Computed values

YCu₄Al (F4̄3m, no. 216) by MS2 -> density of states N(E) averaged over approximately EF ± 0.2 eV 0.129 states/eV per atom
SrZrPt2 (P4/mmm) by DFT (PBEsol) -> density of states N(E) averaged over approximately EF ± 0.2 eV 0.549 states/eV per atom, average electron speed at the Fermi level 4.771 10⁵ m/s, Voigt–Reuss–Hill shear modulus 38.13 GPa, Hill-averaged Young's modulus 101.2 GPa, elastic stiffness coefficient c11 151.2 GPa, elastic stiffness coefficient c12 86.45 GPa
SrZrCu₂Zn₂ (P3̄m1, no. 164) by r2SCAN+SOC -> density of states N(E) averaged over approximately EF ± 0.2 eV 0.628 states/eV per atom
Co₃CuAl₂ (P4mm, no. 99), biaxial ε∥ = +3%, (001) plane by optB88-vdW -> density of states N(E) averaged over approximately EF ± 0.2 eV 0.812 states/eV per atom, near-EF spin polarization -39.45 %, maximum atom-resolved spin moment 1.353 μB, energy relative to the unstrained structure 8.314 meV/atom, mean in-plane stress σ∥ (positive = tensile) 3.717 GPa
TiPSe (Immm, no. 71) by r2SCAN+rVV10 -> density of states N(E) averaged over approximately EF ± 0.2 eV 0.164 states/eV per atom
WTi₃C₄ (I4/mmm, no. 139) by HSE06 hybrid DFT -> density of states N(E) averaged over approximately EF ± 0.2 eV 0.219 states/eV per atom
Y₂InN (R3̄m, no. 166) by DFT (PBEsol) -> density of states N(E) averaged over approximately EF ± 0.2 eV 0.617 states/eV per atom, average electron speed at the Fermi level 3.964 10⁵ m/s, Voigt–Reuss–Hill shear modulus 50.13 GPa, Hill-averaged Young's modulus 126.8 GPa, elastic stiffness coefficient c11 169.2 GPa, elastic stiffness coefficient c12 50.86 GPa
TiCo₂In (Fm3̄m, no. 225), keeping the HfCo₂In lattice by MS2 (remark: doubtful) -> density of states N(E) averaged over approximately EF ± 0.2 eV 0.869 states/eV per atom, average electron speed at the Fermi level 2.708 10⁵ m/s, near-EF spin polarization -32.15 %, maximum atom-resolved spin moment 1.176 μB
GaP (P63/mmc) by r2SCAN meta-GGA -> density of states N(E) averaged over approximately EF ± 0.2 eV 0.331 states/eV per atom, average electron speed at the Fermi level 7.151 10⁵ m/s, ΔE relative to the ZB phase 539.1 meV/atom
TaNb₂Al (P4/mmm, no. 123) by MS0 -> density of states N(E) averaged over approximately EF ± 0.2 eV 0.632 states/eV per atom
dititanium monoxide (Pnnm, no. 58), keeping the Zr₂O lattice by HSE12s -> density of states N(E) averaged over approximately EF ± 0.2 eV 0.425 states/eV per atom
Ti₂Zn (P6₃/mmc, no. 194) by r2SCAN meta-GGA (remark: doubtful: a missing or small moment may come from starting with too little spin, or none) -> density of states N(E) averaged over approximately EF ± 0.2 eV 1.542 states/eV per atom, direction-averaged Drude plasma frequency 3.625 eV, unscreened plasma energy in the basal plane 3.144 eV, bare c-axis plasma frequency ωp,c 4.434 eV, ρ0λ averaged over transport directions 8.739 10⁻¹⁶ Ω m², in-plane ρ0 × λ (⊥ c) 10.68 10⁻¹⁶ Ω m²
Co₄HfNbSi₄ (Cmmm, no. 65), [100] axis strained uniaxially by +1.6% by r2SCAN meta-GGA -> density of states N(E) averaged over approximately EF ± 0.2 eV 0.434 states/eV per atom, energy relative to the unstrained structure 3.481 meV/atom, applied uniaxial stress (σ > 0 for tension) 5.263 GPa
SrFeN (P4/nmm, no. 129) by HSE12s -> density of states N(E) averaged over approximately EF ± 0.2 eV 0.316 states/eV per atom, near-EF spin polarization 34.93 %, maximum atom-resolved spin moment 3.196 μB
BaCuP (P63/mmc) by rSCAN -> density of states N(E) averaged over approximately EF ± 0.2 eV 0.122 states/eV per atom
antiperovskite La3InO (Pm-3m), +1.5% uniaxial strain along [110] by DFT-LDA -> density of states N(E) averaged over approximately EF ± 0.2 eV 0.661 states/eV per atom
cobalt cyanamide (P6₃/mmc, no. 194), biaxially strained by -3% in the (0001) plane, cell otherwise fixed by r2SCAN+rVV10 -> density of states N(E) averaged over approximately EF ± 0.2 eV 0.303 states/eV per atom, energy relative to the unstrained structure 17.86 meV/atom, mean in-plane stress σ∥ (positive = tensile) -11.53 GPa
NbMoCN (P6̄m2, no. 187) by optB88-vdW -> density of states N(E) averaged over approximately EF ± 0.2 eV 0.332 states/eV per atom
3R-niobium(IV) selenide by r2SCAN meta-GGA -> density of states N(E) averaged over approximately EF ± 0.2 eV 0.917 states/eV per atom, average electron speed at the Fermi level 2.354 10⁵ m/s
ZrCdGa₂ (P4/mmm, no. 123), at p = 1.5 GPa by HISS -> density of states N(E) averaged over approximately EF ± 0.2 eV 0.251 states/eV per atom, average electron speed at the Fermi level 9.141 10⁵ m/s
AgSnF₆ (P1̄, no. 2), biaxial ε∥ = +3%, (001) plane by DFT-LDA -> density of states N(E) averaged over approximately EF ± 0.2 eV 1.167 states/eV per atom
Rh₂PdAl (P4/mmm, no. 123), keeping the Rh₂CuAl lattice by MS2 -> density of states N(E) averaged over approximately EF ± 0.2 eV 0.824 states/eV per atom, average electron speed at the Fermi level 3.254 10⁵ m/s
Y₃Fe₂Zn (P4/mmm, no. 123) by HISS -> density of states N(E) averaged over approximately EF ± 0.2 eV 0.465 states/eV per atom, near-EF spin polarization 3.71 %, maximum atom-resolved spin moment 3.506 μB
TaWMoP₃ (R3, no. 146) by r2SCAN meta-GGA -> density of states N(E) averaged over approximately EF ± 0.2 eV 0.478 states/eV per atom, direction-averaged Drude plasma frequency 4.884 eV, unscreened plasma energy in the basal plane 4.231 eV, bare c-axis plasma frequency ωp,c 5.979 eV, ρ0λ averaged over transport directions 11.34 10⁻¹⁶ Ω m², in-plane ρ0 × λ (⊥ c) 13.72 10⁻¹⁶ Ω m²
CaAuZn₂Pb (I4mm, no. 107) by DFT (PBEsol) -> density of states N(E) averaged over approximately EF ± 0.2 eV 0.416 states/eV per atom, Voigt–Reuss–Hill shear modulus 13.66 GPa, Hill-averaged Young's modulus 37.90 GPa, elastic stiffness coefficient c11 62.94 GPa, elastic stiffness coefficient c12 57.87 GPa, elastic stiffness coefficient c13 43.80 GPa
RuRh₃Al₄ (Pmmm, no. 47) by r2SCAN meta-GGA -> density of states N(E) averaged over approximately EF ± 0.2 eV 0.162 states/eV per atom
CrB-type tantalum monoboride by BEEF-vdW -> density of states N(E) averaged over approximately EF ± 0.2 eV 0.217 states/eV per atom, average electron speed at the Fermi level 6.385 10⁵ m/s, direction-averaged Drude plasma frequency 4.998 eV, ρ0λ averaged over transport directions 14.31 10⁻¹⁶ Ω m²
Ba₂CaAu (P4/mmm, no. 123) by BEEF-vdW -> density of states N(E) averaged over approximately EF ± 0.2 eV 1.137 states/eV per atom, average electron speed at the Fermi level 3.069 10⁵ m/s
tetragonal germanium monophosphide by optB88-vdW -> density of states N(E) averaged over approximately EF ± 0.2 eV 0.231 states/eV per atom, average electron speed at the Fermi level 13.69 10⁵ m/s, direction-averaged Drude plasma frequency 7.769 eV, unscreened plasma energy in the basal plane 9.308 eV, bare c-axis plasma frequency ωp,c 2.794 eV, ρ0λ averaged over transport directions 11.54 10⁻¹⁶ Ω m²
Sr₂LiSi (Amm2, no. 38), keeping the Sr₂CuSi lattice by r2SCAN meta-GGA -> density of states N(E) averaged over approximately EF ± 0.2 eV 0.681 states/eV per atom, average electron speed at the Fermi level 2.693 10⁵ m/s, direction-averaged Drude plasma frequency 2.450 eV, ρ0λ averaged over transport directions 25.24 10⁻¹⁶ Ω m²
InSnSb (F4̄3m, no. 216) by PBEsol+D3 -> density of states N(E) averaged over approximately EF ± 0.2 eV 0.649 states/eV per atom, average electron speed at the Fermi level 9.549 10⁵ m/s
Hf₃Si₂ (P4/mbm, no. 127), biaxially strained by +1% in the (001) plane, cell otherwise fixed by DFT (PBEsol) -> density of states N(E) averaged over approximately EF ± 0.2 eV 0.711 states/eV per atom, energy relative to the unstrained structure 3.972 meV/atom, mean in-plane stress σ∥ (positive = tensile) 3.534 GPa